1. LiScPdGe (space group F-43m), (110) surface, 4.4 Å film: PBEsol vacuum work function 3.23 eV
2. anatase titanium(IV) oxide (space group I4_1/amd, No. 141), (001) biaxial strain, ε∥ = -1%: PBEsol cell parameter a 3.736 angstrom, unit cell dimension c 9.718 angstrom; vs lab value: unstrained TiO2 (anatase, I41/amd): a = 3.793, c = 9.512 Å
3. BaSrTe2 (space group P4/mmm): MACE-MPA-0 (machine-learned potential) average volume per atom 41.3 Å³ per atom
4. CaPtZn2(11-20) slab (space group R3m, No. 160), t_film = 8.7 Å: PBEsol surface formation energy 1.05 J m-2
5. copper(II) metasilicate (CuSiO3) (space group Pmma, No. 51), Mo atom occupying a Cu lattice site (Mo_Cu), on 1 of 6 sublattice sites: r2SCAN (remark: not the ground state; doubtful: the result may have an error that comes from the set-up or the analysis) maximum local spin moment 1.496 μB
6. SnBiSe (space group P3m1, No. 156), 2D sheet, 2L: rVV10 (remark: doubtful) vacuum work function 3.56 eV
7. CuGe3As4 (space group Pmn2_1, No. 31): PBEsol DOS within ~0.4 eV of EF 0.308 states/eV per atom
8. Ir3Pt (space group I4/mmm, No. 139): HSE06 DOS within ~0.4 eV of EF 0.814 states/eV per atom
9. BaCaRh6Ge4 (space group P6/mmm, No. 191): MS-B86bl average volume per atom 17.6 Å³ per atom
10. Ti3MoCu2(110) slab (space group P4/mmm, No. 123), t_film = 6.7 Å: HSE06 DOS within ~0.2 eV of EF 0.796 states/eV per atom
11. Sc5Sn3 (space group P6_3/mcm, No. 193), Ge atom occupying a Sn lattice site (Ge_Sn), 16.7% Ge-doped: r2SCAN DOS within ~0.4 eV of EF 0.654 states/eV per atom
12. InHS (space group P-1, No. 2), As atom occupying a S lattice site (As_S), on 1 of 8 sublattice sites: TM net spin magnetisation per cell 1 μB, maximum local spin moment 0.219 μB
13. Ba3In2O5Cl2 (space group I4/mmm, No. 139), S atom occupying a Cl lattice site (S_Cl), on 1 of 4 sublattice sites: rev-vdW-DF2 (remark: doubtful: the moment doesn't fit the electron count, so bands are partly filled on this k-mesh) net spin magnetisation per cell 0.751 μB, maximum local spin moment 0.259 μB
14. K2PtCl6-type potassium hexachlorotitanate(IV), (111) surface plane, t_film = 5.6 Å: r2SCAN conduction band minimum below the vacuum level 4.63 eV
15. Ba2CaAu (space group R3m), (11-20) surface, 8.9 Å film: HSE06 (remark: doubtful: it includes the strain energy of another functional's geometry) surface formation energy 0.37 J m-2
16. Pb5CdS6(10-10) slab (space group P-3m1, No. 164), t_film = 10.7 Å: MS-PBEl conduction band minimum below the vacuum level 3.76 eV
17. FeNb2S6 (space group C2/m, No. 12): rVV10 DOS within ~0.4 eV of EF 0.389 states/eV per atom, spin polarization near EF -53.71 %, maximum local spin moment 2.171 μB
18. Mn2ZnC(10-10) slab (space group P6_3/mmc, No. 194), t_film = 9.7 Å: MACE-MPA-0 (machine-learned potential) surface formation energy 2.27 J m-2
19. Sr2AgCu3P4 (space group P-4m2, No. 115), neutral Cu monovacancy (V_Cu) (4-fold site), simulation box of 30 atoms: TASK DOS within ~0.4 eV of EF 0.365 states/eV per atom
20. Au5Ag2Zn5 (space group C2/m), neutral Zn-on-Au antisite (next to 2 Ag, 3 Au and 7 Zn), 36-atom cell, from the pure elements: OFR2 (remark: doubtful: it includes the strain energy of another functional's geometry) formation enthalpy 0.37 eV
21. Ir4Co, film, in (0001) orientation,, film thickness ~11 Å, {111}-oriented with respect to the parent cubic axes, Ru in place of the outermost Ir: PBEsol vacuum work function 5.23 eV
22. zirconium orthogermanate (ZrGeO4) (space group I4_1/amd, No. 141): HSE06+BSE BSE refractive index at 589 nm 2.095
23. ZrNiAuAl(11-20) slab (space group P-3m1, No. 164), t_film = 10.6 Å: r2SCAN vacuum work function 4.43 eV
24. V3Ru2 (space group P4/mmm, No. 123): MACE-MPA-0 (machine-learned potential) formation energy from the elements -0.27 eV atom⁻¹
25. aluminium (Al) (space group I4/mmm, No. 139), (110) surface plane, t_film = 10.0 Å: EAM (force field) (remark: doubtful) surface formation energy 0.95 J m-2; vs lab value: Al (fcc, Fm-3m): mean surface energy = 1.14 J/m²
26. Rb4GaI5(110) slab (space group I4, No. 79), t_film = 15.9 Å: PBEsol ionization potential (IP) 4.46 eV
27. WSb2S(110) slab (space group C2/m, No. 12), t_film = 12.5 Å: PBEsol surface formation energy 1.02 J m-2
28. CdAl2S3Se (space group P1, No. 1), Cl atom occupying a Se lattice site (Cl_Se), on 1 of 5 sublattice sites: SevenNet-0 (machine-learned potential) substitution energy -0.64 eV
29. Nb3Au2 (space group I4/mmm, No. 139), Cu atom occupying an Au lattice site (Cu_Au), on 1 of 10 sublattice sites: rev-vdW-DF2 (remark: doubtful: it includes the strain energy of another functional's geometry) substitution energy 0.48 eV
30. Sn3S4Se2 (space group C2/m), sheet, 1 layer: HSE06@PBE conduction band minimum below the vacuum level 4.94 eV
31. In2Ga2SSe3 (space group P3m1, No. 156), neutral interstitial S (S_i), vs. pure elements, 48 atoms/cell: MACE-MPA-0+D3(BJ) (machine-learned potential) formation enthalpy 0.96 eV
32. CsKCd2Sb2 (space group P-3m1): r2SCAN cell parameter a 4.851 angstrom, unit cell dimension c 11.08 angstrom, mass density 4.708 g/cc, average nearest-neighbor distance ⟨dNN⟩ 3.172 angstrom, closest atom–atom distance 2.802 angstrom